Calculated properties

r²SCAN predicts that MoW$_{2}$V (space group F-43m) has an imaginary part of the dielectric constant due to interband transitions at 3 eV of 21 and an imaginary part of the dielectric constant due to interband transitions at 5 eV of 26.